Simulation summary

near-interfacial V_O in an amorphous HfO2/SiO2 bilayer, both layers amorphous, depth in a-SiO2 = 0.8 Å, relative to interface 1 by TASK (remark: one site in one model; a nearby site is lower; a lower state of another sort isn't counted; the same calculation in HSE06 missed its lab check) -> (+2/0) charge transition level above the VBM of amorphous HfO2 1.26 eV
interstitial O atom in the vicinity of the a-HfO2/a-Al2O3 interface, distance to interface 2 = 4.4 Å, in a-HfO2, local coordination 1 Hf + 2 O at q = +2, 3 Hf at q = -2 by TASK (remark: one site in one model; the glass itself may hold the carrier; not converged with the cell's size; the same calculation in HSE06 missed its lab check) -> (0/-2) charge transition level above the VBM of amorphous HfO2 0.44 eV